DFT results

Q: What does r²SCAN give for PbSnZr2Ba4O12 (I4/mmm)?
A: The Ba2ZrPbO6–Ba2ZrSnO6 mixing energy (P4/mmm endmembers as reference) is -1.686 meV atom⁻¹.